[VASP (RPBE)] Au3Ag/Au(111) under +2% strain at 300 °C and 100 Pa: lowest second-layer exchange energy = -0.17 eV, O + H barrier height = 0.75 eV, activation barrier for OH + H = 0.40 eV
[r2SCAN] tetragonal HfCu2 (space group I4/mmm): ΔEf = -0.13 eV per atom
[r2SCAN+rVV10] AcS (space group P-6m2), (11-20) surface: E_vac − EF = 2.84 eV
[VASP (PBEsol with hybrid band edges)] GaSe, doped with 10^17.25 cm⁻³ Cd and 10^16 cm⁻³ O, grown at 710 °C with anion share 1: log₁₀ of the valence-band hole concentration in cm⁻³ = 16.38, acceptor ionization energy EA = 0.177 eV, log10 of the compensating charge density in e/cm³ = 16.46, thermodynamic supersaturation = 0.0405 eV
[r2SCAN] rhombohedral NaTmS2 (space group R-3m), face: (0 0 1): area fraction of {001} facets in the Wulff shape = 6 %
[r2SCAN+rVV10, averaged at 300 K] orthorhombic KInClF3 (space group Cmcm): mean hole effective mass mh* = 6.31 m_e
[r2SCAN] tetragonal Rh2CdGe (space group P4/mmm), (1 1 0) facet: surface energy γ = 1.35 J/m2
[r2SCAN] MgAl2O4 spinel (space group Fd-3m): total magnetic moment per atom = 0.00 μB/atom